Computed values

Within HSE06//r2SCAN+rVV10, HCl-adsorbed rutile TiO2(110) (surface density 3.5 HCl nm⁻², no preadsorbed species) (A = 1.15 nm² per surface cell) (remark: a rebuilt layer, which a real surface needn't reach; sensitive to the slab's thickness) is found to have a highest occupied level of the slab's upper half (relative to vacuum) of -8.67 eV and a lowest unoccupied level of the slab's upper half (relative to vacuum) of -5.19 eV.
Within r2SCAN+rVV10, a rearranged form of bare β-Si3N4(0001), after replacing 2.0 N per nm² by 3 Cl each (1.50 nm² cell) (remark: a rebuilt layer, which a real surface needn't reach) is found to have a highest occupied level of the slab's upper half (relative to vacuum) of -7.03 eV and a lowest unoccupied level of the slab's upper half (relative to vacuum) of -2.03 eV.
a MgO(100) slab with 11.4 HF per nm² adsorbed on its originally bare surface (A = 1.41 nm² per surface cell) was studied in HSE06//r2SCAN+rVV10 (remark: a rebuilt layer, which a real surface needn't reach), where its highest occupied level of the slab's upper half (relative to vacuum) equals -6.77 eV and its lowest unoccupied level of the slab's upper half (relative to vacuum) equals -1.00 eV.
bixbyite-type Y2O3(111) with 4.6 HCl per nm² adsorbed on the clean surface (A = 1.94 nm² per surface cell) was studied in r2SCAN+rVV10 (remark: a rebuilt layer, which a real surface needn't reach), where its highest occupied level of the slab's upper half (relative to vacuum) equals -6.93 eV and its lowest unoccupied level of the slab's upper half (relative to vacuum) equals -2.31 eV.
OH-terminated β-Ga2O3(010) (5.8 terminal and 5.8 bridging groups per nm²) with 0.7 HF adsorbed per nm² (A = 1.37 nm² per surface cell) was studied in HSE06//r2SCAN+rVV10, where its highest occupied level of the slab's upper half (relative to vacuum) equals -8.02 eV and its lowest unoccupied level of the slab's upper half (relative to vacuum) equals -3.31 eV.
Within HSE06//r2SCAN+rVV10, a restructured bare (001) surface of monoclinic HfO2 following uptake of 0.9 HF per nm² (A = 1.05 nm² per surface cell) is found to have a highest occupied level of the slab's upper half (relative to vacuum) of -8.79 eV and a lowest unoccupied level of the slab's upper half (relative to vacuum) of -2.80 eV.
GaN(0001) having three Ga–OH and one Ga–H2O per four top-layer Ga atoms, with 1.0 Ga–OH per nm² then converted to Ga–F (A = 1.05 nm² per surface cell) was studied in HSE06//r2SCAN+rVV10 (remark: the polar slab has an unscreened field; the starting surface has a lower form), where its highest occupied level of the slab's upper half (relative to vacuum) equals -7.31 eV and its lowest unoccupied level of the slab's upper half (relative to vacuum) equals -3.10 eV.
Within r2SCAN+rVV10, reconstructed hydroxylated hexagonal La2O3(0001) (OH-terminated) with 2.5 OH/nm² replaced by Cl (A = 1.20 nm² per surface cell) is found to have a highest occupied level of the slab's upper half (relative to vacuum) of -5.90 eV and a lowest unoccupied level of the slab's upper half (relative to vacuum) of -1.65 eV.
rearranged OH-terminated amorphous SiO2 after adsorption of 2.8 HF/nm² (A = 1.45 nm² per surface cell) was studied in r2SCAN+rVV10 (remark: a rebuilt layer, which a real surface needn't reach; one patch of a glass that a learned potential made), where its highest occupied level of the slab's upper half (relative to vacuum) equals -8.51 eV and its lowest unoccupied level of the slab's upper half (relative to vacuum) equals -2.28 eV.
AlN(10-10), with one NH2 on each top Al and one H on each top N, after adsorbing 6.5 HF per nm² (0.93 nm² cell) was studied in HSE06//r2SCAN+rVV10, where its highest occupied level of the slab's upper half (relative to vacuum) equals -6.46 eV and its lowest unoccupied level of the slab's upper half (relative to vacuum) equals -0.75 eV.
Within HSE06//r2SCAN+rVV10, Si(110), H-capped at every top Si atom, with Br in place of 4.8 H per nm² (A = 1.25 nm² per surface cell) (remark: r2SCAN+rVV10 missed its lab check on level shifts) is found to have a highest occupied level of the slab's upper half (relative to vacuum) of -5.81 eV and a lowest unoccupied level of the slab's upper half (relative to vacuum) of -4.20 eV.
amorphous InGaZnO4 with 3.4 oxygen atoms per nm² of its clean surface exchanged for bromine at 2 Br per O (A = 1.16 nm² per surface cell) was studied in HSE06//r2SCAN+rVV10 (remark: a rebuilt layer, which a real surface needn't reach; one patch of a glass that a learned potential made), where its highest occupied level of the slab's upper half (relative to vacuum) equals -7.71 eV and its lowest unoccupied level of the slab's upper half (relative to vacuum) equals -5.11 eV.
Within r2SCAN+rVV10, initially bare Si0.5Ge0.5(100), with buckled dimers (p(2×2)), after adsorbing 13.1 F per nm² (1.23 nm² cell) (remark: a rebuilt layer, which a real surface needn't reach; one random arrangement of the alloy; this method missed its lab check on level shifts) is found to have a highest occupied level of the slab's upper half (relative to vacuum) of -6.46 eV and a lowest unoccupied level of the slab's upper half (relative to vacuum) of -5.52 eV.
hydroxylated rutile SnO2(110), with 4.7 terminal OH and 4.7 bridging OH per nm², after replacing 2.3 OH per nm² by F (A = 1.29 nm² per surface cell) was studied in r2SCAN+rVV10 (remark: sensitive to the slab's thickness), where its highest occupied level of the slab's upper half (relative to vacuum) equals -7.98 eV and its lowest unoccupied level of the slab's upper half (relative to vacuum) equals -5.75 eV.
OH-terminated a-Al2O3 (rearranged) after substitution of Br for 0.9 OH per nm² (A = 1.11 nm² per surface cell) was studied in HSE06//r2SCAN+rVV10 (remark: one patch of a glass that a learned potential made), where its highest occupied level of the slab's upper half (relative to vacuum) equals -7.05 eV and its lowest unoccupied level of the slab's upper half (relative to vacuum) equals -1.75 eV.
bare monoclinic ZrO2(-111) (1.33 nm² cell) was studied in HSE06//r2SCAN+rVV10, where its highest occupied level of the slab's upper half (relative to vacuum) equals -7.55 eV and its lowest unoccupied level of the slab's upper half (relative to vacuum) equals -2.34 eV.
an InP(110) slab with 4.1 HCl per nm² adsorbed on its originally bare surface (A = 1.47 nm² per surface cell) was studied in HSE06//r2SCAN+rVV10 (remark: r2SCAN+rVV10 missed its lab check on level shifts), where its highest occupied level of the slab's upper half (relative to vacuum) equals -6.90 eV and its lowest unoccupied level of the slab's upper half (relative to vacuum) equals -4.94 eV.
4H-SiC(0001), with one H on each top Si atom, after adsorbing 4.1 H per nm² (0.98 nm² cell) was studied in HSE06//r2SCAN+rVV10 (remark: a rebuilt layer, which a real surface needn't reach; on the hexagonally stacked one of this polytype's two terraces; r2SCAN+rVV10 missed its lab check on level shifts), where its highest occupied level of the slab's upper half (relative to vacuum) equals -6.18 eV and its lowest unoccupied level of the slab's upper half (relative to vacuum) equals -2.65 eV.
Within HSE06//r2SCAN+rVV10, hydroxylated wurtzite ZnO(0001), with 5.6 bridging OH per nm² (1.08 nm² cell) (remark: the polar slab has an unscreened field) is found to have a highest occupied level of the slab's upper half (relative to vacuum) of -5.00 eV and a lowest unoccupied level of the slab's upper half (relative to vacuum) of -2.15 eV.